Task: estimate the r2SCAN result for Ta on Si's site at the Si core of the Frank partial of vacancy type in SiC (P6_3mc, hexagonal) (4H polytype, b = 1/4[0001], line direction ⟨11-20⟩, fault plane (0001), lowest-energy core found, one defect every 12.3 Å along the line) (remark: this method missed its lab check in Si).
Answer: binding energy to the dislocation in charge state +1 (positive = attractive) 1.26 eV and binding energy to the dislocation in charge state 0 (positive = attractive) 1.95 eV

Task: estimate the r2SCAN result for Nb on Si's site at the perfect 60° dislocation in Si (Fd-3m, cubic) (Burgers vector 1/2⟨110⟩, line along ⟨110⟩, glide plane (111), core structure: glide set, with a 5/7 ring and its core atoms paired along the line, one defect per 15.4 Å of line) (remark: this method missed its lab check).
Answer: binding energy to the dislocation in charge state +1 (positive = attractive) 1.88 eV and binding energy to the dislocation in charge state 0 (positive = attractive) 1.74 eV

Q: What does r2SCAN give for interstitial N at the threading mixed (a+c) dislocation in AlN (P63mc) (Burgers vector 1/3⟨11-23⟩, line along [0001], glide plane (1-100), lowest core structure found, one defect per 10.0 Å of line) (remark: this method missed its lab check in Si; the core shifts or is rebuilt, so it depends on the defects' spacing; may not be converged with the cell's size)?
A: The binding energy to the dislocation (positive = attractive) at a Fermi level 0.9 eV above the VBM is 3.77 eV and the binding energy to the dislocation (positive = attractive) at a Fermi level 3.58 eV above the VBM is 5.22 eV.

Q: What does r2SCAN give for In on Al's site at the As core of the 30° Shockley partial in AlAs (F-43m, cubic) (Burgers vector 1/6⟨112⟩, line along ⟨110⟩, glide plane (111), core structure: glide set, with its core atoms paired along the line, one defect per 16.1 Å of line) (remark: this method missed its lab check in Si)?
A: The binding energy to the dislocation in charge state 0 (positive = attractive) is 0.19 eV.

Q: What does dielectric-dependent r2SCAN hybrid on r2SCAN geometries give for Al on Zn's site at the threading screw (c-type) dislocation in ZnO (P6_3mc, hexagonal) (b = [0001], line direction [0001], lowest-energy core found, one defect every 10.4 Å along the line) (remark: the same calculation in r2SCAN missed its lab check in Si)?
A: The binding energy to the dislocation in charge state +1 (positive = attractive) is 0.30 eV.

Task: estimate the HSE06 on r2SCAN geometries result for interstitial H at the Zn core of the 30° Shockley partial in ZnTe (F-43m, cubic) (Burgers vector 1/6⟨112⟩, line along ⟨110⟩, glide plane (111), core structure: glide set, unreconstructed, one defect per 17.3 Å of line) (remark: the same calculation in r2SCAN missed its lab check in Si; includes the potential of a charged line, which depends on the cell).
Answer: binding energy to the dislocation (positive = attractive) at a Fermi level 0.5 eV above the VBM 0.71 eV and binding energy to the dislocation (positive = attractive) at a Fermi level 1.39 eV above the VBM 2.00 eV

Task: estimate the RPBE on PBEsol geometries result for Sc on Pd's site at the 1/2⟨110⟩ edge dislocation in Pd (Fm-3m, cubic) (dislocation with b = 1/2⟨110⟩ lying along ⟨112⟩ in the (111) slip plane, defect–image distance 9.5 Å along the line) (remark: the same calculation in r2SCAN missed its lab check in other metals).
Answer: defect–dislocation binding energy, positive for attraction 0.15 eV

Q: What does HSE06 on r2SCAN geometries give for Ni on In's site at the P core of the 30° Shockley partial in InP (F-43m, cubic) (Burgers vector 1/6⟨112⟩, line along ⟨110⟩, glide plane (111), core structure: glide set, with its core atoms paired along the line, one defect per 16.7 Å of line) (remark: the same calculation in r2SCAN missed its lab check in Si; includes the potential of a charged line, which depends on the cell)?
A: The binding energy to the dislocation in charge state -1 (positive = attractive) is 0.47 eV.

Task: estimate the dielectric-dependent r2SCAN hybrid on r2SCAN geometries result for interstitial Zn at the As core of the perfect 60° dislocation in GaAs (F-43m, cubic) (Burgers vector 1/2⟨110⟩, line along ⟨110⟩, glide plane (111), core structure: glide set, with a 5/7 ring and a single period, one defect per 16.0 Å of line) (remark: the same calculation in r2SCAN missed its lab check in Si; the core shifts or is rebuilt, so it depends on the defects' spacing).
Answer: binding energy to the dislocation (positive = attractive) for a mid-gap Fermi level, charge state 0 at the core and +2 in the bulk 2.15 eV

Q: What does HSE06 on r2SCAN geometries give for N on S's site at the Zn core of the 30° Shockley partial in ZnS (F-43m, cubic) (Burgers vector 1/6⟨112⟩, line along ⟨110⟩, glide plane (111), core structure: glide set, unreconstructed, one defect per 15.2 Å of line) (remark: the same calculation in r2SCAN missed its lab check in Si; includes the potential of a charged line, which depends on the cell)?
A: The binding energy to the dislocation in charge state -1 (positive = attractive) is 0.89 eV.

Q: What does dielectric-dependent r2SCAN hybrid on r2SCAN geometries give for P on B's site at the B core of the 30° Shockley partial in BP (F-43m, cubic) (Burgers vector 1/6⟨112⟩, line along ⟨110⟩, glide plane (111), core structure: glide set, with its core atoms paired along the line, one defect per 12.8 Å of line) (remark: the same calculation in r2SCAN missed its lab check in Si; includes the potential of a charged line, which depends on the cell)?
A: The binding energy to the dislocation in charge state +2 (positive = attractive) is 1.85 eV.

Task: estimate the HSE06 on r2SCAN geometries result for the N vacancy at the perfect screw dislocation in BN (F-43m, cubic) (b = 1/2⟨110⟩, line direction ⟨110⟩, lowest-energy core structure found, one defect per 10.2 Å of line) (remark: the same calculation in r2SCAN missed its lab check in Si).
Answer: binding energy to the dislocation in charge state +1 (positive = attractive) 2.08 eV

Q: What does r2SCAN give for Cu on Al's site at the P core of the 30° Shockley partial in AlP (F-43m, cubic) (Burgers vector 1/6⟨112⟩, line along ⟨110⟩, glide plane (111), core structure: glide set, with its core atoms paired along the line, one defect per 15.5 Å of line) (remark: this method missed its lab check in Si; includes the potential of a charged line, which depends on the cell)?
A: The binding energy to the dislocation in charge state -2 (positive = attractive) is 0.77 eV.

Task: estimate the PBEsol result for Y on Nb's site at the 1/2⟨111⟩ edge dislocation in Nb (Im-3m, cubic) (dislocation with b = 1/2⟨111⟩ lying along ⟨112⟩ in the (110) slip plane, defect–image distance 8.0 Å along the line) (remark: the same calculation in r2SCAN missed its lab check in other metals).
Answer: defect–dislocation binding energy, positive for attraction 1.12 eV

Task: estimate the r2SCAN on PBEsol geometries result for Cr on Ta's site at the 1/2⟨111⟩ edge dislocation in Ta (Im-3m, cubic) (dislocation with b = 1/2⟨111⟩ lying along ⟨112⟩ in the (110) slip plane, defect–image distance 8.0 Å along the line) (remark: this method missed its lab check).
Answer: defect–dislocation binding energy, positive for attraction 0.59 eV

Task: estimate the r2SCAN result for Co on C's site at the Lomer edge dislocation in C (Fd-3m, cubic) (Burgers vector 1/2⟨110⟩, line along ⟨110⟩, glide plane (001), core structure: 5/7 ring, one defect per 10.1 Å of line) (remark: this method missed its lab check in Si; the crystal between the cell's cores is strongly sheared).
Answer: binding energy to the dislocation (positive = attractive) for a mid-gap Fermi level, charge state -1 at the core and 0 in the bulk 5.01 eV, binding energy to the dislocation in charge state +1 (positive = attractive) 3.45 eV, binding energy to the dislocation in charge state 0 (positive = attractive) 4.84 eV, binding energy to the dislocation in charge state -1 (positive = attractive) 5.78 eV and binding energy to the dislocation in charge state -2 (positive = attractive) 6.49 eV

Q: What does HSE06 on r2SCAN geometries give for interstitial Ag at the Te core of the Frank partial of interstitial type in CdTe (F-43m, cubic) (b = 1/3⟨111⟩, line direction ⟨110⟩, stacking fault on (111), lowest-energy core structure found, one defect per 18.5 Å of dislocation line) (remark: the same calculation in r2SCAN missed its lab check in Si; the clean core has a lower form, which was corrected for; includes the potential of a charged line, which depends on the cell)?
A: The binding energy to the dislocation (positive = attractive) at a Fermi level 0.33 eV above the VBM is 0.76 eV and the binding energy to the dislocation (positive = attractive) at a Fermi level 1.44 eV above the VBM is 1.65 eV.

Q: What does HSE06 on r2SCAN geometries give for Au on B's site at the As core of the 30° Shockley partial in BAs (F-43m) (Burgers vector 1/6⟨112⟩, line along ⟨110⟩, glide plane (111), core structure: glide set, with its core atoms paired along the line, one defect per 13.5 Å of line) (remark: the same calculation in r2SCAN missed its lab check in Si)?
A: The binding energy to the dislocation (positive = attractive) for a mid-gap Fermi level, charge state 0 at the core and -1 in the bulk is 2.02 eV, the binding energy to the dislocation in charge state 0 (positive = attractive) is 2.24 eV and the binding energy to the dislocation in charge state -2 (positive = attractive) is 2.40 eV.

Task: estimate the HSE06 on r2SCAN geometries result for Si on P's site at the Ga core of the 30° Shockley partial in GaP (F-43m, cubic) (Burgers vector 1/6⟨112⟩, line along ⟨110⟩, glide plane (111), core structure: glide set, with its core atoms paired along the line, one defect per 15.4 Å of line) (remark: the same calculation in r2SCAN missed its lab check in Si; includes the potential of a charged line, which depends on the cell).
Answer: binding energy to the dislocation in charge state -1 (positive = attractive) 0.15 eV